Simulation summary

At the DFT-PBE level, Hf2Zr2H7O (Pm) (m/n superlattice, m = 2, n = 2) shows a mean distance from Zr to its 8 nearest neighbours of 2.105 Å and a mean distance from Hf to its 8 nearest neighbours of 2.078 Å.